reaction Al(CH3)3* → Al(CH3)2* + CH3* on Al-terminated RuAl(100) precovered with 1.9 dmbd per nm², 1.61 nm² cell, dmbd: 2,3-dimethylbutadiene / harmonic transition-state theory on rev-vdW-DF2 (remark: this method missed its lab check on clean surfaces' barriers; the program warned about an electronic state) / lg(k_rev/s⁻¹) at 300 °C, site-normalised, unit coverages: 1.7
surface reaction Al(CH3)3Cl(ads) + NiCl(ads) → Al(CH3)2Cl(ads) + Ni(CH3)Cl(ads) on Al-terminated NiAl(100) / harmonic transition-state theory on optB88-vdW//rev-vdW-DF2 (remark: the same calculation in rev-vdW-DF2 missed its lab check on barriers; the saddle has no imaginary mode on a rigid slab; close to its periodic image, so may depend on the cell's size) / lg(k_rev/s⁻¹) at 300 °C, site-normalised, unit coverages: 1.1
the reaction SiH4* → SiH3* + H* on Ru(0001) precovered with 3.1 Me-amd per nm², 1.59 nm² cell, Me-amd: N,N'-dimethylacetamidinate / harmonic transition-state theory on r2SCAN+rVV10//rev-vdW-DF2 (remark: the same calculation in rev-vdW-DF2 missed its lab check on clean surfaces' barriers) / lg(k_rev/s⁻¹) at 300 °C, site-normalised, unit coverages: 6.6
SiHCl3* → SiHCl2* + Cl* on Br-precovered, Si-terminated tetragonal WSi2(112) (6.4 Br/nm²), A = 1.24 nm² / harmonic transition-state theory on optB88-vdW//rev-vdW-DF2 (remark: the same calculation in rev-vdW-DF2 missed its lab check on clean surfaces' barriers; the surface itself rearranges; the layer rearranges into a higher form than its reference, and a lower one may exist; the layer has a lower arrangement that the search missed; the barrier may be too high, as the path starts above the reactants' lowest state) / lg(k_rev/s⁻¹) at 300 °C, site-normalised, unit coverages: -2.3
the reaction AlH2(iPr-amd)* → AlH2* + iPr-amd* on Al/Cu-terminated θ-CuAl2(101), iPr-amd: N,N'-diisopropylacetamidinate / harmonic transition-state theory on RPBE//rev-vdW-DF2 / lg(k_rev/s⁻¹) at 300 °C, site-normalised, unit coverages: 3.3 / log10 γ at 300 °C, γ = reaction probability per gas-surface collision: -19.6
SiH2I2* → SiH2I* + I* elementary reaction on Si-terminated IrSi ((011) facet, axes b < a < c) with an F precoverage of 5.1 per nm², A = 1.57 nm² / harmonic transition-state theory on r2SCAN+rVV10//rev-vdW-DF2 (remark: the same calculation in rev-vdW-DF2 missed its lab check on clean surfaces' barriers; a bond is so stretched that an adsorbate may be little more than its pieces; an adsorbed state may be short-lived) / lg(k_rev/s⁻¹) at 300 °C, site-normalised, unit coverages: -11.6
surface step Ti(CH3)Cl3* + SiI3* → Ti(CH3)Cl2* + SiClI3* at the Si-terminated (021) surface of C49-phase TiSi2 (axes a < c < b) / harmonic transition-state theory on rev-vdW-DF2 (remark: this method missed its lab check on barriers; the surface itself rearranges; DFT didn't follow the whole path) / lg(k_rev/s⁻¹) at 300 °C, site-normalised, unit coverages: 11.0
NiCl2(ad) → NiCl(ad) + Cl(ad) on Ni/Si-terminated NiSi(111) precovered with 5.2 × 10¹⁴ I atoms/cm², A = 1.16 nm² / harmonic transition-state theory on r2SCAN+rVV10//rev-vdW-DF2 (remark: the same calculation in rev-vdW-DF2 missed its lab check on clean surfaces' barriers; the layer rearranges into a higher form than its reference, and a lower one may exist; the barrier may be too high, as the path starts above the reactants' lowest state; the saddle has no imaginary mode on a rigid slab; the saddle is mainly another motion than the bond's breaking) / lg(k_rev/s⁻¹) at 300 °C, site-normalised, unit coverages: 3.2